First-principles data

Co2Pt2PdMn2Ni [C2/m] was studied in PET-OMat-S (machine-learned potential), where its formation energy per atom equals -0.15 eV per atom.
Mg2Y2Rh4SnSi3 [C2/m] was studied in MACE-MPA-0 (machine-learned potential), where its formation energy per atom equals -0.82 eV per atom.
Ni2SnSb [P-6m2] was studied in HSE (remark: doubtful: it includes the strain energy of another functional's geometry), where its formation energy per atom equals -0.34 eV per atom.
hexagonal Se₈SnW₃ [P-6m2] was studied in rev-vdW-DF2, where its formation energy per atom equals -0.37 eV per atom.
orthorhombic SV [Pnma] was studied in optPBE-vdW (remark: doubtful: it includes the strain energy of another functional's geometry), where its formation energy per atom equals -1.00 eV per atom. Experimentally, SV (B8, P63/mmc) has a formation enthalpy of -188 kJ/mol (298 K).
monoclinic CoFe₃N₄ [Pc] was studied in vdW-DF2 (remark: doubtful: it includes the strain energy of another functional's geometry), where its formation energy per atom equals -0.20 eV per atom.
tetragonal CdFePt₂ [P4/mmm] was studied in PET-OMat-S (machine-learned potential), where its formation energy per atom equals -0.27 eV per atom.
Sc2MnCuSn4 [Amm2] was studied in r²SCAN (remark: doubtful: it includes the strain energy of another functional's geometry), where its formation energy per atom equals -0.26 eV per atom.
Within PET-OMat-S (machine-learned potential), trigonal Pb₂Pt₂Zn [P-3m1] is found to have a formation energy per atom of -0.24 eV per atom.
CoRhAs2 [P-3m1] was studied in DFT-LDA (remark: doubtful: it includes the strain energy of another functional's geometry), where its formation energy per atom equals -0.37 eV per atom.
Within BLYP, WMoO6 [P4/mmm] (remark: doubtful: it includes the strain energy of another functional's geometry) is found to have a formation energy per atom of -2.11 eV per atom.
Within PET-MAD-S 1.6 (machine-learned potential), trigonal CaH₆MgSr [P3m1] is found to have a formation energy per atom of -0.48 eV per atom.
trigonal PtS₆Sn₂ [P-3m1] was studied in HSE (remark: doubtful: it includes the strain energy of another functional's geometry), where its formation energy per atom equals -0.40 eV per atom.
Within LAK, CaCo2Pb2 [I4/mmm] (remark: doubtful: it includes the strain energy of another functional's geometry) is found to have a formation energy per atom of 0.45 eV per atom.
Within RPA@r2SCAN, HgTe [P63/mmc] (remark: doubtful: it includes the strain energy of another functional's geometry) is found to have a formation energy per atom of 0.02 eV per atom. When HgTe (F-43m) is measured, the formation enthalpy is -7.6 kcal/mol (298 K).
Within HSE, Ba2PtIrSb2 [P-6m2] is found to have a formation energy per atom of -0.84 eV per atom.